[r²SCAN-D4//ωB97X-D3(BJ)] gaseous Ti(MeCp)Br3, name: tribromo(methylcyclopentadienyl)titanium (remark: not checked against measurements): vertical IE = 8.74 eV, adiabatic ionization energy = 8.51 eV, EA_v = 1.56 eV, adiabatic electron affinity EA_ad = 2.03 eV, first VDE of the corresponding monoanion = 2.20 eV
[r²SCAN-D4//ωB97X-D3(BJ)] gaseous FeO(OH), name: hydroxooxoiron (remark: not checked against measurements; a ground state's spin is unsure): vertical IE = 10.07 eV, EA_v = 1.84 eV, adiabatic electron affinity EA_ad = 1.93 eV
[r²SCAN-D4//ωB97X-D3(BJ)] gaseous nPrOH, name: 1-propanol (remark: this method's mean absolute error is over its lab check's limit): vertical IE = 10.11 eV
[ωB97M-V//ωB97X-D3(BJ)] gaseous AlH2(NHtBu), name: (tert-butylamido)dihydridoaluminium: vertical IE = 8.89 eV
[CCSD(T)//ωB97X-D3(BJ)] gaseous LaBr3, name: lanthanum tribromide: vertical IE = 10.52 eV
[ωB97M-V//ωB97X-D3(BJ)] gaseous SiOBr, name: bromooxosilicon (remark: not checked against measurements): vertical IE = 9.95 eV, EA_v = 2.74 eV, adiabatic electron affinity EA_ad = 3.33 eV, first VDE of the corresponding monoanion = 3.75 eV
[CCSD(T)//ωB97X-D3(BJ)] gaseous TaCl4I, name: tetrachloroiodotantalum (remark: not checked against measurements): vertical IE = 9.89 eV, adiabatic ionization energy = 9.19 eV, adiabatic electron affinity EA_ad = 2.74 eV
[ωB97M-V//ωB97X-D3(BJ)] gaseous SiCl3(NiPr2), name: trichloro(diisopropylamino)silane (remark: not checked against measurements): vertical IE = 8.71 eV, adiabatic ionization energy = 8.23 eV, adiabatic electron affinity EA_ad = 0.12 eV, first VDE of the corresponding monoanion = 2.28 eV
[CCSD(T)//ωB97X-D3(BJ)] gaseous SbOF2, name: difluorooxoantimony (remark: not checked against measurements): vertical IE = 11.67 eV, EA_v = 3.60 eV, adiabatic electron affinity EA_ad = 3.96 eV, first VDE of the corresponding monoanion = 4.31 eV
[B2GP-PLYP-D3(BJ)//ωB97X-D3(BJ)] gaseous TeCl(OEt), name: chloro(ethoxo)tellurium (remark: not checked against measurements): vertical IE = 8.37 eV, adiabatic ionization energy = 8.16 eV, EA_v = 0.38 eV, adiabatic electron affinity EA_ad = 1.94 eV, first VDE of the corresponding monoanion = 3.20 eV
[PBE0-D3(BJ)//ωB97X-D3(BJ)] gaseous ZrHCl, name: chlorohydridozirconium (remark: not checked against measurements): vertical IE = 7.30 eV, adiabatic ionization energy = 7.08 eV, EA_v = 0.86 eV, adiabatic electron affinity EA_ad = 0.92 eV, first VDE of the corresponding monoanion = 1.09 eV
[PBE0-D3(BJ)//ωB97X-D3(BJ)] gaseous ScO(OH), name: hydroxooxoscandium (remark: not checked against measurements): vertical IE = 9.42 eV, adiabatic ionization energy = 8.67 eV, EA_v = 0.94 eV, adiabatic electron affinity EA_ad = 1.04 eV, first VDE of the corresponding monoanion = 1.10 eV
[B2GP-PLYP-D3(BJ)//ωB97X-D3(BJ)] gaseous MoFCl4, name: tetrachlorofluoromolybdenum (remark: not checked against measurements): vertical IE = 9.11 eV, adiabatic ionization energy = 9.02 eV, EA_v = 3.51 eV, adiabatic electron affinity EA_ad = 3.89 eV, first VDE of the corresponding monoanion = 4.06 eV
[ωB97M-V//ωB97X-D3(BJ)] gaseous RuCpMe(CO), name: carbonyl(cyclopentadienyl)(methyl)ruthenium (remark: not checked against measurements): vertical IE = 7.63 eV, adiabatic ionization energy = 7.19 eV, EA_v = 0.79 eV, adiabatic electron affinity EA_ad = 1.31 eV, first VDE of the corresponding monoanion = 1.69 eV
[ωB97M-V//ωB97X-D3(BJ)] gaseous SiF(NCO), name: fluoro(isocyanato)silicon (remark: not checked against measurements): vertical IE = 10.28 eV, adiabatic ionization energy = 9.83 eV, EA_v = 0.43 eV, adiabatic electron affinity EA_ad = 0.68 eV, first VDE of the corresponding monoanion = 0.89 eV
[CCSD(T)//ωB97X-D3(BJ)] gaseous AlMe3(NH3), name: amminetrimethylaluminium (remark: not checked against measurements): vertical IE = 9.11 eV, adiabatic ionization energy = 8.07 eV
[r²SCAN-D4//ωB97X-D3(BJ)] gaseous SiF(NMe2)3, name: tris(dimethylamino)fluorosilane (remark: not checked against measurements): vertical IE = 7.61 eV, adiabatic ionization energy = 7.07 eV
[PBE0-D3(BJ)//ωB97X-D3(BJ)] gaseous Si(iBu)F3, name: trifluoro(isobutyl)silane (remark: not checked against measurements): vertical IE = 11.20 eV, adiabatic ionization energy = 10.15 eV
[ωB97M-V//ωB97X-D3(BJ)] gaseous BH(NHMe)2, name: bis(methylamino)borane: vertical IE = 8.50 eV
[PBE0-D3(BJ)//ωB97X-D3(BJ)] gaseous Pd(PF3)3, name: tris(trifluorophosphine)palladium (remark: not checked against measurements): vertical IE = 9.51 eV, adiabatic ionization energy = 8.30 eV, EA_v = 1.06 eV, adiabatic electron affinity EA_ad = 1.46 eV, first VDE of the corresponding monoanion = 1.86 eV
[PBE0-D3(BJ)//ωB97X-D3(BJ)] gaseous NbF5(PH3), name: pentafluoro(phosphine)niobium (remark: not checked against measurements): vertical IE = 11.62 eV, EA_v = 0.77 eV, adiabatic electron affinity EA_ad = 1.59 eV, first VDE of the corresponding monoanion = 2.27 eV
[ωB97M-V//ωB97X-D3(BJ)] gaseous CoCp(CO)(NH3), name: ammine(carbonyl)(cyclopentadienyl)cobalt (remark: not checked against measurements; a ground state's spin is unsure): vertical IE = 6.23 eV, adiabatic ionization energy = 5.79 eV
[PBE0-D3(BJ)//ωB97X-D3(BJ)] gaseous Me2S, name: dimethyl sulfide: vertical IE = 8.55 eV, adiabatic ionization energy = 8.44 eV
[ωB97M-V//ωB97X-D3(BJ)] gaseous Ga(SiCl3)Cl2, name: dichloro(trichlorosilyl)gallium (remark: not checked against measurements): vertical IE = 10.56 eV, adiabatic ionization energy = 9.78 eV, EA_v = 0.90 eV, adiabatic electron affinity EA_ad = 2.08 eV, first VDE of the corresponding monoanion = 3.21 eV
[B2GP-PLYP-D3(BJ)//ωB97X-D3(BJ)] gaseous Ge(SiCl3)Cl3, name: trichloro(trichlorosilyl)germane: vertical IE = 10.64 eV
[CCSD(T)//ωB97X-D3(BJ)] gaseous Se(SiH3)2, name: bis(silyl)selenium (remark: not checked against measurements): vertical IE = 9.23 eV, adiabatic ionization energy = 8.85 eV
[PBE0-D3(BJ)//ωB97X-D3(BJ)] gaseous ReH3, name: rhenium trihydride (remark: not checked against measurements; a ground state's spin is unsure): vertical IE = 8.93 eV, adiabatic ionization energy = 7.72 eV, EA_v = 1.27 eV
[r²SCAN-D4//ωB97X-D3(BJ)] gaseous YCl2(OMe), name: dichloro(methoxo)yttrium (remark: not checked against measurements): vertical IE = 9.78 eV, adiabatic ionization energy = 9.46 eV, EA_v = 1.04 eV, adiabatic electron affinity EA_ad = 1.15 eV, first VDE of the corresponding monoanion = 1.31 eV
[CCSD(T)//ωB97X-D3(BJ)] gaseous SnOI2, name: diiodooxotin (remark: not checked against measurements): vertical IE = 9.59 eV, adiabatic ionization energy = 9.20 eV, adiabatic electron affinity EA_ad = 2.88 eV
[CCSD(T)//ωB97X-D3(BJ)] gaseous S2, name: disulfur (remark: not checked against measurements): vertical IE = 9.33 eV, EA_v = 1.43 eV, first VDE of the corresponding monoanion = 1.74 eV